{"compound": "Ni₃N (trinickel nitride)", "space_group": "P6₃22, no. 182", "system": "copper substituting for nickel (Cu_Ni), 1 of 18 replaced", "method": "r2SCAN+rVV10", "density of states within about 0.4 eV of the Fermi level [states/eV per atom]": 0.577}